First-principles data

gallium(III) nitride, (Nᵢ + Al_Ga) complex, charge +2, spin 1/2, about C1 symmetry, nucleus: Ga with 4 N at 1.94 to 1.96 Å, 3.95 Å from the atom with the most spin / r²SCAN on HSE06 geometries (remark: the isotropic part lacks core polarization; in a test radical the isotropic part was over 25% off the all-electron value) / isotropic ⁶⁹Ga hyperfine coupling a: -7.74 MHz / axial ⁶⁹Ga hyperfine coupling b (A∥ = a + 2b): 0.54 MHz
β-gallia, Mn_Ga center, charge 0, spin 2, on the Ga site with 6 O at a mean 2.00 Å, about C1 symmetry, nucleus: Ga with 6 O at 1.94 to 2.07 Å, 3.06 Å from the atom with the most spin, mean of 2 alike / r²SCAN on HSE06 geometries (remark: the isotropic part lacks core polarization; in a test radical the isotropic part was over 25% off the all-electron value) / isotropic ⁶⁹Ga hyperfine coupling a: 11.7 MHz / axial ⁶⁹Ga hyperfine coupling b (A∥ = a + 2b): 0.79 MHz
IGZO (P2/m), Fᵢ center, Ga and Zn ordered in rows, charge 0, spin 1/2, about Cs symmetry, nucleus: Ga with 4 O at 1.81 to 1.86 Å, 1.81 Å from the atom with the most spin / HSE06 (remark: the isotropic part lacks core polarization) / isotropic ⁶⁹Ga hyperfine coupling a: -78.9 MHz / axial ⁶⁹Ga hyperfine coupling b (A∥ = a + 2b): 1.49 MHz
gallium(III) arsenide, Cᵢ center, charge 0, spin 1, about Cs symmetry, nucleus: Ga with 4 As at 2.41 to 2.44 Å, 3.52 Å from the atom with the most spin, mean of 2 alike / DD-PBE0 on HSE06 geometries (remark: the isotropic part lacks core polarization) / isotropic ⁶⁹Ga hyperfine coupling a: 67.4 MHz / axial ⁶⁹Ga hyperfine coupling b (A∥ = a + 2b): 6.24 MHz